First-principles data

Within r2SCAN+rVV10, Cd4ZnTe5 in R3m is found to have a vibrational free energy at 50 K of 17 meV per atom, a vibrational free energy at 100 K of 9 meV per atom, a vibrational free energy at 200 K of -22 meV per atom, a vibrational free energy at 298 K of -65 meV per atom, a vibrational free energy at 600 K of -240 meV per atom and a vibrational free energy at 1000 K of -533 meV per atom.

monoclinic Mg1 Na4 Se6 Si2 in C2 was studied in r2SCAN, where its vibrational free energy at 50 K equals 32 meV per atom, its vibrational free energy at 100 K equals 27 meV per atom, its vibrational free energy at 200 K equals 7 meV per atom, its vibrational free energy at 298 K equals -24 meV per atom, its vibrational free energy at 600 K equals -162 meV per atom and its vibrational free energy at 1000 K equals -404 meV per atom.

monoclinic Ca1 O6 Rh1 Sr2 in P21/c was studied in r2SCAN, where its vibrational free energy at 50 K equals 57 meV per atom, its vibrational free energy at 100 K equals 55 meV per atom, its vibrational free energy at 200 K equals 43 meV per atom, its vibrational free energy at 298 K equals 24 meV per atom, its vibrational free energy at 600 K equals -74 meV per atom and its vibrational free energy at 1000 K equals -260 meV per atom.

Within r2SCAN+rVV10, Y3Au3Bi4 in I-43d is found to have a vibrational free energy at 50 K of 16 meV per atom, a vibrational free energy at 100 K of 8 meV per atom, a vibrational free energy at 200 K of -23 meV per atom, a vibrational free energy at 298 K of -66 meV per atom, a vibrational free energy at 600 K of -242 meV per atom and a vibrational free energy at 1000 K of -535 meV per atom.

Within r2SCAN, rhombohedral Cu3 Nb1 S3 Se1 in R3m is found to have a vibrational free energy at 50 K of 36 meV per atom, a vibrational free energy at 100 K of 33 meV per atom, a vibrational free energy at 200 K of 15 meV per atom, a vibrational free energy at 298 K of -13 meV per atom, a vibrational free energy at 600 K of -140 meV per atom and a vibrational free energy at 1000 K of -368 meV per atom.

Ca2BiVO6 in Cmc21 was studied in r2SCAN, where its vibrational free energy at 50 K equals 63 meV per atom, its vibrational free energy at 100 K equals 61 meV per atom, its vibrational free energy at 200 K equals 49 meV per atom, its vibrational free energy at 298 K equals 30 meV per atom, its vibrational free energy at 600 K equals -65 meV per atom and its vibrational free energy at 1000 K equals -246 meV per atom.

Within r2SCAN+U, orthorhombic F1 O3 V2 in Imma is found to have a vibrational free energy at 50 K of 70 meV per atom, a vibrational free energy at 100 K of 70 meV per atom, a vibrational free energy at 200 K of 63 meV per atom, a vibrational free energy at 298 K of 50 meV per atom, a vibrational free energy at 600 K of -25 meV per atom and a vibrational free energy at 1000 K of -181 meV per atom.

Within r2SCAN+U, La3Fe2O10 in C2/m is found to have a vibrational free energy at 50 K of 59 meV per atom, a vibrational free energy at 100 K of 57 meV per atom, a vibrational free energy at 200 K of 46 meV per atom, a vibrational free energy at 298 K of 27 meV per atom, a vibrational free energy at 600 K of -68 meV per atom and a vibrational free energy at 1000 K of -250 meV per atom.

Within r2SCAN, orthorhombic F1 O2 Ru1 in Pnna is found to have a vibrational free energy at 50 K of 68 meV per atom, a vibrational free energy at 100 K of 66 meV per atom, a vibrational free energy at 200 K of 57 meV per atom, a vibrational free energy at 298 K of 41 meV per atom, a vibrational free energy at 600 K of -45 meV per atom and a vibrational free energy at 1000 K of -214 meV per atom.

In2Se5 in Cc was studied in r2SCAN+rVV10, where its vibrational free energy at 50 K equals 23 meV per atom, its vibrational free energy at 100 K equals 16 meV per atom, its vibrational free energy at 200 K equals -11 meV per atom, its vibrational free energy at 298 K equals -50 meV per atom, its vibrational free energy at 600 K equals -211 meV per atom and its vibrational free energy at 1000 K equals -484 meV per atom.

Within r2SCAN+U, SmCrO3 in Pnma is found to have a vibrational free energy at 50 K of 66 meV per atom, a vibrational free energy at 100 K of 65 meV per atom, a vibrational free energy at 200 K of 57 meV per atom, a vibrational free energy at 298 K of 41 meV per atom, a vibrational free energy at 600 K of -42 meV per atom and a vibrational free energy at 1000 K of -209 meV per atom.

Within r2SCAN, K3Cu3P2 in R-3m is found to have a vibrational free energy at 50 K of 28 meV per atom, a vibrational free energy at 100 K of 22 meV per atom, a vibrational free energy at 200 K of -1 meV per atom, a vibrational free energy at 298 K of -35 meV per atom, a vibrational free energy at 600 K of -183 meV per atom and a vibrational free energy at 1000 K of -438 meV per atom.